Ni2BeSi [Fm-3m], (110) surface, no spin
functional: r2SCAN meta-GGA
E_vac − E_F: 5.05 eV

DyBi2O4Cl(001) [P4/mmm]
functional: r2SCAN meta-GGA
E_surf: 0.38 J m⁻²

CuPdSe2Cl [Pnma]
functional: r2SCAN+rVV10
total magnetic moment per atom: 0.00 μ_B/atom

HgTl3 [Pm-3m]
functional: r2SCAN meta-GGA
current spin polarization P (majority minus minority): 0.00 %
min. plasma freq. over all directions: 8.71 eV
intraband plasma frequency maximised over crystal directions: 8.71 eV
bulk resistivity times mean free path, ρ_0λ: 8.1 10⁻¹⁶ Ω m²
ρλ figure of merit along the optimum axis: 8.1 10⁻¹⁶ Ω m²
highest ρλ among the transport axes: 8.1 10⁻¹⁶ Ω m²